First-principles data

Ge₂Si₅C (P3m1) (at 6 GPa) was studied in LAK, where its density of states within about 0.2 eV of the Fermi level equals 0.064 states/eV per atom.

MnFeGe₂ (P4/mmm) (-2.25% biaxial strain in the (100) plane) was studied in r2SCAN (remark: doubtful: this method may have relaxed the cell to another structure than the given one), where its density of states within about 0.2 eV of the Fermi level equals 0.559 states/eV per atom, its mean Fermi velocity equals 4.828 10⁵ m/s, its spin polarisation near the Fermi level equals -23.37 %, its largest spin moment on one atom equals 3.787 μB and its mean in-plane stress, positive in tension equals 3.402 GPa.

Within PBEsol, MgSc₂ZrO (P4/mmm) is found to have a density of states within about 0.2 eV of the Fermi level of 0.586 states/eV per atom.

rutile WO₂ (P4₂/mnm) was studied in AM05, where its density of states within about 0.2 eV of the Fermi level equals 0.293 states/eV per atom.

Within r2SCAN, VGe₂ (I4/mmm) is found to have a density of states within about 0.2 eV of the Fermi level of 0.410 states/eV per atom, a mean Fermi velocity of 5.156 10⁵ m/s, a shear modulus (Hill average) of 114.5 GPa, a Young's modulus (Hill average) of 271.8 GPa, an elastic constant C11 of 231.2 GPa and an elastic constant C12 of 121.8 GPa.

BaAuP (P6̄m2) was studied in HSE06, where its density of states within about 0.2 eV of the Fermi level equals 0.040 states/eV per atom.

MoRuGe (P6̄m2) was studied in PBEsol, where its density of states within about 0.2 eV of the Fermi level equals 0.358 states/eV per atom, its mean Fermi velocity equals 5.376 10⁵ m/s, its shear modulus (Hill average) equals 101.5 GPa, its Young's modulus (Hill average) equals 268.8 GPa, its elastic constant C11 equals 448.8 GPa and its elastic constant C12 equals 272.7 GPa.

monoclinic NbTe₂ (C2/m) (+4.5% biaxial strain in the (010) plane) was studied in HSE06, where its density of states within about 0.2 eV of the Fermi level equals 0.310 states/eV per atom.

Within optB86b-vdW, Co₂Sn₃Pb (Fmm2) (on the lattice of Rh2Sn3Pb) is found to have a density of states within about 0.2 eV of the Fermi level of 0.683 states/eV per atom.

ordered Sn₀.₅Ge₀.₅AuP₂ (I4̄2m) was studied in HSE06, where its density of states within about 0.2 eV of the Fermi level equals 0.289 states/eV per atom.

VTiSe₃Te (Cm) was studied in rev-vdW-DF2 (remark: doubtful), where its density of states within about 0.2 eV of the Fermi level equals 0.606 states/eV per atom.

Tl₂NbBr₂I₄ (I4/mmm) was studied in rVV10, where its density of states within about 0.2 eV of the Fermi level equals 0.904 states/eV per atom.